First-principles data

180° domain wall on (100) in polar orthorhombic (Pca21) Hf₀.₅Zr₀.₅O₂, with the tetragonal pattern kept and the polar layers shifted by half a cell, cations ordered in planes that alternate along a by GGA-PBEsol (remark: not checked against measurements) -> polarization change across the domain wall, O staying in its cation tetrahedron 109.0 μC cm⁻²